Computed values

According to r2SCAN+rVV10, CrTiV2O10 in P-4m2, #115 has a bulk over shear modulus of 1.79, a longitudinal sound speed of 5.70 km/s, a transverse sound speed of 3.23 km/s, a mean sound speed of 3.59 km/s, a Debye temperature of 459 K and a minimum lattice thermal conductivity of 1.2 W/(m K). At the r²SCAN level, Sc2GaGe in Amm2 (remark: metallic, and in good metals electrons carry most of the heat) shows a bulk over shear modulus of 1.43, a longitudinal sound speed of 5.97 km/s, a transverse sound speed of 3.59 km/s, a mean sound speed of 3.97 km/s, a Debye temperature of 440 K and a minimum lattice thermal conductivity of 1.0 W/(m K).